First-principles data

Formula & Symmetry & Theory & Mean Zr Bader volume [Å³] & Mean H Bader volume [Å³] & Mean P Bader volume [Å³] & Mean O Bader volume [Å³] \\
\hline
monoclinic (H$_{3}$O)Zr$_{2}$(PO$_{4}$)$_{3}$ & #5 & DFT-r2SCAN & 10.0 & 1.7 & 2.8 & 17.0 \\